{"compound": "B8Ba4Br3Ga2NaO18", "space_group": "P42nm, #102", "method": "r²SCAN", "magnitude of the Ba quadrupole coupling constant [MHz]": 51.5, "highest nuclear quadrupole resonance frequency of barium [MHz]": 29.2, "Ga-site V_zz [×10²¹ V/m²]": -1.64, "(V_xx − V_yy)/V_zz at the Ga site": 0.12, "magnitude of the Ga quadrupole coupling constant [MHz]": 6.78, "highest nuclear quadrupole resonance frequency of gallium [MHz]": 3.40}
{"compound": "SrCu2In5", "space_group": "Immm", "method": "r²SCAN", "magnitude of the Cu quadrupole coupling constant [MHz]": 5.95, "highest nuclear quadrupole resonance frequency of copper [MHz]": 3.00}
{"compound": "In3IrMg3Pd2", "space_group": "P-62m, #189", "method": "r²SCAN", "magnitude of the In quadrupole coupling constant [MHz]": 233, "highest nuclear quadrupole resonance frequency of indium [MHz]": 38.5}
{"compound": "Li2SrTa2O7", "space_group": "I4/mmm", "method": "r²SCAN", "magnitude of the Sr quadrupole coupling constant [MHz]": 2.47, "highest nuclear quadrupole resonance frequency of strontium [MHz]": 0.411, "Ta-site V_zz [×10²¹ V/m²]": -10.7, "(V_xx − V_yy)/V_zz at the Ta site": 0.00, "magnitude of the Ta quadrupole coupling constant [MHz]": 818, "highest nuclear quadrupole resonance frequency of tantalum [MHz]": 175}